Calculations on substitutional Hg on the Cu site in LuCu2O4 (I4_1/a, #88) (1 out of 8) with MACE-MPA-0 (machine-learned potential) yield a substitutional energy of 1.49 eV. Calculations on substitutional Se on the Sb site in MgCuSb (Cmc2_1, #36) (1 out of 8) with r²SCAN yield a substitutional energy of 0.01 eV. With r²SCAN+rVV10, we obtain for substitutional Fe on the Mo site (site 2 of 3) in WMo3S2Se6 (Pmm2, #25) (1 out of 6) a substitutional energy of 2.86 eV. Calculations on substitutional Fe on the Cu site in L12 PdCu3 (Pm-3m, #221) (1 out of 24) with HSE06 (remark: doubtful: it includes the strain energy of another functional's geometry) yield a substitutional energy of -0.05 eV. With SOGGA11, we obtain for substitutional Sn on the Nb site in niobium(V) oxide (Nb2O5) (P-1, #2) (1 out of 8) (remark: doubtful: it includes the strain energy of another functional's geometry) a substitutional energy of 6.03 eV. With r²SCAN+rVV10, we obtain for substitutional Na on the Nb site in fergusonite lutetium niobate (C2/c, #15) (1 out of 4) a substitutional energy of 12.49 eV. Calculations on substitutional Pb on the Cu site in stannite copper cobalt tin selenide (1 out of 8) with MACE-MPA-0 (machine-learned potential) yield a substitutional energy of 0.43 eV. With r²SCAN+D3(BJ)-ATM, we obtain for Al substituting for Cd in Rb2CaCdF6 (Fm-3m) (1 in 4) a substitutional energy of -1.56 eV.